Task: estimate the GGA-PBE result for the (010) surface of MgCd2SeTe2 (Cm) (4.5 Å film).
Answer: electron affinity 3.43 eV

Task: estimate the GGA-PBEsol result for a (010) slab of HZO (HfZrO<sub>4</sub>) (P2<sub>1</sub>/m, monoclinic) (film thickness 3.6 Å).
Answer: electron affinity 2.61 eV

Task: estimate the r²SCAN+rVV10 result for a (11-20) slab of thallium bismuth telluride (TlBiTe<sub>2</sub>) (roughly 11 angstroms thick).
Answer: electron affinity 4.26 eV

Q: What does LDA give for wurtzite mercury selenide (11-20) (P6<sub>3</sub>mc, hexagonal) (film thickness 8.7 Å)?
A: The electron affinity is 4.75 eV.

Q: What does MS2 give for the (110) surface of Cs2SiF6 (Fm-3m) (12.5 Å film)?
A: The electron affinity is 0.95 eV.

Q: What does GGA-PBE give for AlGaInAs<sub>3</sub> (11-20) (P3m1, trigonal) (film thickness 6.2 Å)?
A: The electron affinity is 4.65 eV.

Q: What does GGA-PBE give for a 2D sheet of antimony trisulfide (Sb<sub>2</sub>S<sub>3</sub>) (Pnma, orthorhombic) (2L)?
A: The electron affinity is 4.33 eV.

Q: What does r²SCAN give for rosiaite-type strontium metaantimonate (11-20) (film thickness 10.7 Å)?
A: The electron affinity is 5.03 eV.